A surface Ga atom (bonded to 3 N, and to F of the adsorbate; 0.2 Å above the adsorbate-free surface's top heavy atom; one of 3 alike) beside reacted NF3 (split into N2 (with N from the slab, on Ga) and 3 × F (on Ga)) on clean (10-10)-oriented GaN surface (θ = 1.01 nm⁻²) was studied in PBEsol ΔSCF on r²SCAN+rVV10 geometries (remark: its lab check passed, but had no case like this; its calibration, in a metal, may not carry over; other products may be lower), where its E<sub>B</sub>(Ga 2p3/2) (adsorbate-free surface E<sub>vac</sub> = 0, calibrated to one experimental line) equals 1122.26 eV.
A surface Ga atom (bonded to 3 O, and to Mo of the adsorbate; level with the adsorbate-free surface's top heavy atom) beside intact adsorbed Mo(CO)6 on bare β-Ga2O3(010) (coverage 0.73 per nm²) was studied in HSE06 ΔSCF on r²SCAN+rVV10 geometries (remark: its lab check passed, but had no case like this; the surface is metastable, as it has a lower form; its calibration, in a metal, may not carry over), where its E<sub>B</sub>(Ga 2p3/2) (adsorbate-free surface E<sub>vac</sub> = 0, calibrated to one experimental line) equals 1123.99 eV.
Within r²SCAN ΔSCF on r²SCAN+rVV10 geometries, a surface Ga atom (bonded to 3 As, and to O of the adsorbate; 0.4 Å below the adsorbate-free surface's top heavy atom) beside reacted H2O2 (split into OH (on As) and OH (on Ga)) on clean (110)-oriented In<sub>0.5</sub>Ga<sub>0.5</sub>As surface (θ = 0.69 nm⁻²) (remark: its lab check passed, but had no case like this; the alloy is an ordered stand-in; its calibration, in a metal, may not carry over; other products may be lower) is found to have an E<sub>B</sub>(Ga 2p3/2) (adsorbate-free surface E<sub>vac</sub> = 0, calibrated to one experimental line) of 1121.33 eV.
A Ga atom (in C2H6GaO; bonded to O and C, and to 2 O of the surface) of the adsorbed product of the step O-GaEt2* + H2O → O-GaEt(OH)* + C2H6 (earlier: GaEt3 binds at O-H and loses Et as C2H6) on am-InGaZnO<sub>4</sub> with a surface OH concentration of 6.9 per nm² (θ = 0.86 nm⁻²) was studied in HSE06 ΔSCF on r²SCAN+rVV10 geometries (remark: its lab check passed, but had no case like this; one small patch, and a learned potential made the glass; the surface is metastable, as it has a lower form; its calibration, in a metal, may not carry over; the product may have lower forms), where its E<sub>B</sub>(Ga 2p3/2) (adsorbate-free surface E<sub>vac</sub> = 0, calibrated to one experimental line) equals 1122.11 eV.